Simulation summary

Q: What does r2SCAN give for B2 HgLa?
A: The bulk modulus is 56 GPa.

Q: What does r2SCAN give for DySrF5 (space group C2/c)?
A: The energy of formation is -4.4 eV/atom.

Q: What does r2SCAN give for Ca2HfPt7As3 (space group I-4m2)?
A: The electrons per atom (filled shells, As 4p) is 3.9 and the band centre from the Fermi level (filled shells, As 4p) is -4.56 eV.

Task: estimate the r2SCAN result for trigonal BaSi2.
Answer: unscreened plasma energy of free electrons 3.45 eV, least unscreened plasma energy over polarisations 2.92 eV, lowest plasmon 11.69 eV, sunlight absorbed by an opaque piece 58 %, daylight through a 10 nm film 34 % and width of hyperbolic range 0.00 eV